First-principles data

Crystal, Case, Functional, Remark, Result
amorphous HfO₂ surface at a coverage of 6.7 OH per nm², "surface Hf atom (bonded to 7 O; 2.6 Å below the adsorbate-free surface's top heavy atom) beside intact adsorbed Hf(NMe2)4, 0.84 nm⁻² coverage", PBEsol ΔSCF on r²SCAN+rVV10 geometries, "its lab check passed, but had no case like this; one small patch, and a learned potential made the glass; at best metastable, as a reacted form is lower; a bond of the surface opens; less sure for a transition metal in a compound", Hf 4f7/2 BE shift from the substrate signal 0.50 eV
α-cristobalite SiO2(101) with 4.9 single silanols per nm², "Hf atom (in C2H7HfO3; bonded to 3 O, and to 2 O of the surface) of the adsorbed product of the step O-Hf(OMe)3* + H2O → O-Hf(OH)(OMe)2* + MeOH (earlier: Hf(OMe)4 monomer binds at O-H and loses OMe as MeOH), coverage 0.61 per nm²", r²SCAN ΔSCF on r²SCAN+rVV10 geometries, not checked against measurements; the product may have lower forms; less sure for a transition metal in a compound, core-level Hf 4f7/2 binding-energy shift (relative to Hf bonded to 4 O in gaseous Hf(OMe)4) 0.87 eV; initial-state part of the Hf 4f7/2 shift (relative to Hf bonded to 4 O in gaseous Hf(OMe)4) 1.47 eV; final-state (screening) part of the Hf 4f7/2 shift (relative to Hf bonded to 4 O in gaseous Hf(OMe)4) -0.60 eV